(10-10) BiPd surface in No. 194, film 11.1 angstroms in thickness by PBEsol => surface energy 0.82 J/m²
(0 1 0) AlAsN2O surface in No. 9, film 8.7 angstroms in thickness by PBEsol => surface energy 1.56 J/m²